Simulation summary

formula	symmetry	method	calculated band gap [eV]
monoclinic Zn₂AlSbTe₂	Cc	HSE06	2.27